Computed values

With r2SCAN, we obtain for an O atom (bonded to 2 Ga and 1 Zn; 2.99 Å from the defect) at an O vacancy holding two H (charge +2; as one H on metal and a hydroxyl; the missing O was bonded to 2 In and 2 Zn; nearest metals In at 2.0 Å, In at 2.2 Å, Zn at 2.2 Å, Zn at 2.3 Å and Ga at 3.4 Å) in a-InGaZnO4 (low density, 5.24 g/cc) (remark: not checked against measurements; a learned potential made the glass; without the cell's charged background, about 0.2 eV higher per unit of positive charge; with the core hole its sign may differ) an O 1s XPS binding energy shift (initial-state approximation) referenced to the mean of all O sites in the defect-free film of -0.39 eV and an initial-state O 1s core-level shift (CLS) from the same atom's binding energy in the pristine structure of 0.22 eV.